First-principles data

Formula & Space group & System & Theory & Remark & Lowest zone-center optical phonon frequency (negative if imaginary) [cm-1] \\
\hline
spinel MgV2O4 & Fd-3m & +3% biaxial strain in the (001) plane & GGA-PBEsol & not the ground state & -176.3 \\
HfNi2Si2 & I4/mmm & at 5 GPa & HSE & - & 150.8 \\